First-principles data

Formula	System	Theory	Remark	Result
otherwise clean Si(001)-2×1, with its top three layers of Ge	reaction H* + H* → H2(g) (recombinative desorption) at neighbouring atoms of two dimers in one row (Ge-H and Ge-H), 2.36 nm² surface cell	rev-vdW-DF2//r²SCAN+rVV10	r2SCAN+rVV10 missed its lab check on barriers; a state with two lone dangling bonds may have a lower, spin-polarized form	activation barrier 1.16 eV; reverse barrier (from the adsorbed products) 0.42 eV
Si(100)(2×1)-F, one F atop each dimer atom	etch step (*Si)2(*SiF)Si• + Cl2(g) → (*Si)2(*SiF)SiCl + Cl(g) (the dangling bond taking Cl from Cl2), 1.18 nm² surface cell	r²SCAN+rVV10	this method missed its lab check on barriers; no saddle was found; semilocal DFT tends to lower or remove radicals' barriers; the barrier from the intact adsorbed state is unknown; the path was followed in a higher electronic state	activation barrier (from the start of the path) 0.00 eV
a-SiO2 with 4.1 OH/nm²	etch step (*O)SiF3 + HCl(g) → *OH + SiClF3(g) (HCl breaking the last Si-O back bond; once the site has reacted with 2 HF), bonded neighbors of one Si in the initial state: F (1.56 Å), F (1.57 Å), F (1.57 Å), O (1.60 Å), lateral cell area 1.45 nm²	ωB97M-V//r²SCAN+rVV10 with a CCSD(T) cluster correction	r2SCAN+rVV10 missed its lab check on barriers; one patch of a glass that a learned potential made; one site of one small amorphous model; the surface is metastable, as it has a lower form	activation barrier (from the adsorbed state) 1.54 eV; transition-state energy (relative to the separated reactants) 1.18 eV; reverse barrier (from the adsorbed products) 0.94 eV
clean Cu(111) surface	reaction Hf(NEtMe)4 → Hf(NEtMe)3* + NEtMe* (Hf(NEtMe)4 = tetrakis(ethylmethylamido)hafnium), 1.48 nm² supercell	RPBE//r²SCAN+rVV10	r2SCAN+rVV10 missed its lab check on barriers	activation barrier (from the adsorbed state) 0.73 eV; transition-state energy (relative to the separated reactants) 2.34 eV
Cu2O(100) model of the Cu native oxide, with 5.6 bridging OH sites per nm²	reaction Ru(chd)(CO)3 → C9H7O3Ru* + H* (by C-H scission; Ru(chd)(CO)3 = tricarbonyl(1,3-cyclohexadiene)ruthenium), 1.43 nm² supercell	rev-vdW-DF2//r²SCAN+rVV10	r2SCAN+rVV10 missed its lab check on barriers; a lower path may exist	activation barrier (from the adsorbed state) 1.90 eV; transition-state energy (relative to the separated reactants) 1.31 eV
a-Si3N4 with 4.3 NH2/nm² and 4.3 NH/nm²	reaction [C4H8O]* + Mo(PhEt)2 → [C4H8O]Mo(PhEt)* + PhEt (Mo(PhEt)2 = bis(ethylbenzene)molybdenum) at a full inhibitor layer of butanal (bound by butanal → C4H8O*; 0.9 per nm²), 1.16 nm² supercell	HSE06-D3(BJ)//r²SCAN+rVV10	not checked against measurements; crowded by its periodic images; from a constrained structure, not a true saddle; its edge-sharing tetrahedra may be unusually reactive; one patch of a glass that a learned potential made; the slab has a lower form	activation barrier (from the adsorbed state) 2.38 eV
H-covered Ge(111) with one adatom bound to each topmost Ge	etch step (*Ge)2GeF2 + HF(g) → (*Ge)GeF3 + *GeH (HF breaking the Ge-Ge back bond; once the site has reacted with 1 HF), 1.25 nm² surface cell	HSE06-D3(BJ)//r²SCAN+rVV10 with a ωB97M-V cluster correction	r2SCAN+rVV10 missed its lab check on barriers	activation barrier (from the adsorbed state) 1.95 eV; transition-state energy (relative to the separated reactants) 1.55 eV; reverse barrier 1.64 eV
amorphous TiO2 with 4.1 OH per nm²	reaction C4H12NOSi* + H* → C4H13NOSi at a full inhibitor layer of bis(dimethylamino)dimethylsilane (bound by SiMe2(NMe2)2 + H* → SiC4H12N* + C2H7N; 2.0 per nm²), 1.46 nm² cell	HSE06-D3(BJ)//r²SCAN+rVV10	r2SCAN+rVV10 missed its lab check on layers' densities and losses; a higher saddle may lie on the way; one patch of a glass that a learned potential made	activation barrier 0.87 eV
CH2-bridged OSG (SiCOH) with CH2 at 25% of the bridging sites (modeled as Si32C16O48H32)	reaction Si-C + HCl → Si-Cl + H-C of one molecule with one Si-C bond, for the bond with the lowest-energy transition state found	r²SCAN+rVV10	barely checked against measurements; the glass is a bond-switching model; probably about 0.2 eV too low, to judge by coupled cluster on molecules	activation barrier (from the molecule's lowest state beside the bond) 1.39 eV
hydroxylated m-ZrO2(-111) with 4.5 bridging OH/nm²	reaction O-H* + RuCp2 → O-Ru(C5H5)* + CpH (RuCp2 = bis(cyclopentadienyl)ruthenium), 1.33 nm² supercell	r²SCAN+rVV10	this method missed its lab check on barriers	activation barrier (from the adsorbed state) 2.03 eV; transition-state energy (relative to the separated reactants) 1.15 eV
bare Mo(110)	reaction Ti(NMe2)4 → Ti(NMe2)3* + NMe2* (Ti(NMe2)4 = tetrakis(dimethylamido)titanium), 1.12 nm² cell	rev-vdW-DF2//r²SCAN+rVV10	r2SCAN+rVV10 missed its lab check on barriers	activation barrier (from the adsorbed state) 0.47 eV; transition-state energy (relative to the separated reactants) -2.63 eV
bare amorphous HfO2	etch step F2(g) → 2 F (together on 1 Hf) (F2 breaking its F-F bond), 1.19 nm² cell	r²SCAN+rVV10	not checked against measurements; no saddle was found; one patch of a glass that a learned potential made	activation barrier (from the start of the path) 0.00 eV
Hf2Si2O5N2 with an amorphous structure	reaction Si-N + H2O → Si-OH + H-N of one molecule with one Si-N bond, for the bond with the lowest-energy transition state found	rev-vdW-DF2 on r²SCAN+rVV10 geometries	barely checked against measurements; a learned potential made the glass; probably about 0.2 eV too low, to judge by coupled cluster on molecules; the search is unsure in glasses with a metal	activation barrier (from the molecule's lowest state beside the bond) 0.13 eV
clean W(110) surface	reaction Mo(PhEt)2 → C16H19Mo* + H* (by C-H scission; Mo(PhEt)2 = bis(ethylbenzene)molybdenum) at a full inhibitor layer of 3-hexyne (bound by hexyne → C6H9* + ½ H2; 3.4 per nm²), 1.48 nm² supercell	rev-vdW-DF2//r²SCAN+rVV10	not checked against measurements	activation barrier (from the adsorbed state) 2.11 eV
otherwise uncovered (10-10) surface of GaN	reaction SiH3* + H* → SiH2* + H2(g) (elimination from an adsorbed fragment; the group's H leaves with the other site's H) at two bonded surface atoms (Ga-H and N-SiH3), 1.32 nm² surface cell	RPBE//r²SCAN+rVV10	not checked against measurements	activation barrier 1.96 eV; reverse barrier (from the adsorbed products) 0.05 eV; overall barrier (largest rise from any state to a later one, desorption included) 1.96 eV
AlN(0001) surface terminated by NH2 on three quarters of the top Al and by NH3 on the remaining quarter	reaction NH2* + AcOH → OAc* + NH3 (AcOH = acetic acid), 1.00 nm² supercell	r²SCAN+rVV10	this method missed its lab check on barriers; a lower path may exist; the polar slab has an unscreened field	activation barrier (from the adsorbed state) 2.76 eV; transition-state energy (relative to the separated reactants) 2.13 eV; largest barrier from a minimum on the path itself 2.89 eV
otherwise H-saturated 4H-SiC(0001)	reaction C2H5* → H* + C2H4(g) (β-hydride elimination; the group's β H atom goes to the Si atom that bore the alkyl) at two neighbouring top atoms (Si-C2H5 and Si-H), 0.98 nm² surface cell	ωB97M-V//r²SCAN+rVV10	not checked against measurements	activation barrier 3.96 eV; reverse barrier (from the adsorbed products) 2.67 eV
amorphous MgAl2O4	reaction Al-O + H2O → Al-OH + H-O of one molecule with one Al-O bond, at one 1.91 Å bond picked as typical, with the attacked Al bonded to 6 O, and the leaving O to 3 Al and 1 Mg at angles of 91°, 95° and 166° to the bond	PBE0-D3(BJ) on r²SCAN+rVV10 geometries	barely checked against measurements; a learned potential made the glass; other bonds change too; probably about 0.2 eV too low, to judge by coupled cluster on molecules; the search is unsure in glasses with a metal; includes the molecule's move from another atom, where it may react more easily	activation barrier (from the molecule's lowest state beside the bond) 2.67 eV
amorphous Si4O5N2	reaction Si-O + H2O → Si-OH + H-O of one molecule with one Si-O bond, at the bond with the lowest transition state found	r²SCAN+rVV10	barely checked against measurements; a learned potential made the glass; probably about 0.2 eV too low, to judge by coupled cluster on molecules	activation barrier (from the molecule's lowest state beside the bond) 0.26 eV